W2S3Se, nanosheet; HSE03 (remark: doubtful); electron affinity 3.81 eV